First-principles data

gas-phase dissociation AlH2(tBu) → AlH(tBu) + H | CCSD(T)//ωB97X-D3(BJ) (remark: not checked against measurements) | ΔE_diss(0 K) 3.57 eV
one Bi atom on an ideal, vacancy-free GaSe ML membrane (freestanding) | r²SCAN+rVV10 (remark: not checked against measurements; assumes that the spin changes freely) | through-plane migration barrier across the sheet from the landing site 2.54 eV
fluorinated rutile GeO2(110), with 5.6 terminal F and 5.6 bridging F per nm², etch step *GeF2 + HF(g) → *GeF2-F + H (on 1 O) (HF splitting its H-F bond), at a site with one Ge that starts bonded to O at 1.84, O at 1.84, O at 1.86, O at 1.86, F at 1.92 and F at 1.92 Å, 1.07 nm² cell | r²SCAN+rVV10 (remark: other bonds change too; sensitive to the slab's thickness; charges from the smooth valence density) | total Bader charge of the gas-derived atoms at the transition state 0.04 e
the aqueous cleavage of the Al-N bond of [Al(OH)3-NH2]⁻ (a cluster model of AlN in an alkali) by H2O2 (keeping its O-O bond), 3 further explicit waters, etchant at 1 mol/L, a path on which the metal first binds the new group | LC-ωPBE-D3(BJ)/SMD//B3LYP-D4 (remark: this method missed its lab check; the change with temperature is unreliable; the metal has fewer neighbors than in many solids, so may react far more easily than its film; the metal may hold too few waters; ωB97M-V's barriers on metals are below measured ones) | log10 of the Eyring rate constant per bond (s⁻¹) at 80 °C and 1 M etchant 6.6
α-cristobalite SiO2(101) terminated by 4.9 non-geminal single silanol groups per nm², reaction O-WF5* + AlEt3 → O-WEtF4* + AlEt2F (ligand swap with a co-reactant; following O-H* + WF6 → O-WF5* + HF; the grafted W is bonded to one O of the surface), 1.63 nm² cell | r²SCAN+rVV10 | ΔZPE_ads before reaction 0.01 eV | zero-point correction to ΔE_rxn, from the separated reactants to the separated products 0.01 eV
gas-phase reaction GaF3(py) → GaF3 + pyridine, py: pyridine | PBE0-D3(BJ) (remark: this method missed its lab check) | BDE at 298 K 165.5 kJ mol⁻¹ | ΔS of reaction at T = 298 K and p = 1 bar 150 J/(mol K)
clean Ru(0001) surface, hexafluoroacetylacetone (enol) adsorbed, 1.01 nm² cell, gas at 10 Pa | transition-state theory on rev-vdW-DF2//r²SCAN+rVV10 (remark: this method missed its lab check on desorption) | lg θeq for molecular adsorption at 250 °C, with no reactions considered 0.0
HfF4(100), reaction Hf(NMe2)2* + 2 F* → Hf vacancy + HfF2(NMe2)2(g) at a top Hf atom (originally bonded to 6 F), 1.52 nm² cell | HSE06-D3(BJ)//r²SCAN+rVV10 (remark: not checked against measurements; a state may be metastable) | etch product desorption energy 3.75 eV
Ni13Lu4C4 (space group Cmmm), r2SCAN structure, axes c < a < b | DFT-PBEsol | product of bulk resistivity and electron mean free path for current along a, with constant mean free path 24.5 ×10⁻¹⁶ Ω m² | product of bulk resistivity and electron mean free path for current along b, with constant mean free path 22.2 ×10⁻¹⁶ Ω m² | (ρ₀λ)_c, constant mean free path 27.5 ×10⁻¹⁶ Ω m² | product of bulk resistivity and electron mean free path ρ0λ (constant λ, conductivity averaged over directions) 24.5 ×10⁻¹⁶ Ω m²
amorphous In-Ga oxide (In:Ga = 1:2), O atom (of a hydroxyl; neighbours Ga at 1.92 Å (which has 5 O), In at 2.27 Å (6 O); H at 0.978 Å; 0.98 Å from the defect) at interstitial H (charge -1; as a hydroxyl; nearest metals Ga at 2.3 Å, Ga at 2.6 Å, Ga at 2.7 Å, In at 2.8 Å and Ga at 3.1 Å) | LAK on r²SCAN geometries (remark: such values missed their lab check; a learned potential made the glass; metals trap two of the electrons, and in HSE06 such forms are almost never as stable as charge +1; includes a lasting rearrangement of the glass) | nuclear quadrupole coupling constant C_Q of ¹⁷O 6.62 MHz | EFG tensor asymmetry 0.69
the gas-phase dissociative ionization e⁻ + GaBr3(CO) → GaBr2(CO) + Br⁺ + 2 e⁻ | ωB97M-V//ωB97X-D3(BJ) (remark: not checked against measurements) | thermochemical threshold at 0 K 15.22 eV
non-crystalline In–Ga–Zn oxide with [In]:[Ga]:[Zn] = 2:1:1, O atom (bonded to 4 In; 2.73 Å from the defect) at an O vacancy holding one H (charge -1; as H on metal; the missing O was bonded to 3 In and 1 Zn; nearest metals Zn at 1.8 Å, In at 2.2 Å, In at 2.7 Å, In at 2.8 Å and In at 3.4 Å) | DFT-r2SCAN (remark: not checked against measurements; a learned potential made the glass; it may ionize in a larger cell; metals trap two of the electrons, and in HSE06 such forms are almost never as stable as charge +1; without the cell's charged background, about 0.2 eV higher per unit of positive charge; with the core hole its sign may differ) | initial-state O 1s core-level binding energy shift relative to the O average in the defect-free film 0.35 eV | defect-induced initial-state shift in the O 1s binding energy of the same atom 0.02 eV
a-InGaO (In:Ga = 1:1), O atom (bonded to 1 In and 2 Ga; 3.12 Å from the defect) at an O vacancy holding one H (charge -1; as H on metal; the missing O was bonded to 3 In and 1 Ga; nearest metals In at 2.0 Å, Ga at 2.1 Å, In at 2.2 Å, In at 2.4 Å and Ga at 3.2 Å) | DFT-r2SCAN (remark: not checked against measurements; a learned potential made the glass; it may ionize in a larger cell; metals trap two of the electrons, and in HSE06 such forms are almost never as stable as charge +1; without the cell's charged background, about 0.2 eV higher per unit of positive charge; with the core hole its sign may differ) | initial-state O 1s core-level binding energy shift relative to the O average in the defect-free film -0.19 eV | defect-induced initial-state shift in the O 1s binding energy of the same atom -0.20 eV
hydroxylated hexagonal La2O3(0001) surface with 10.0 OH/nm², band of the bend of OH bonded to three La (the highest in wavenumber of 6 such; one mode per cell), 1.2 nm² cell | rev-vdW-DF2 (remark: such values missed their lab check in r2SCAN+rVV10; one of several forms of this termination) | band position (harmonic approximation) 1072 1/cm
dissociative electron capture by gaseous InCl2I to give InClI + Cl⁻ | CCSD(T)//ωB97X-D3(BJ) (remark: not checked against measurements) | thermochemical threshold at 0 K 0.11 eV
the gas-phase dissociative electron attachment e⁻ + CoCl2(PH3) → CoCl2⁻ + PH3 | B2GP-PLYP-D3(BJ)//ωB97X-D3(BJ) (remark: not checked against measurements; spin-contaminated) | thermochemical threshold at 0 K -2.00 eV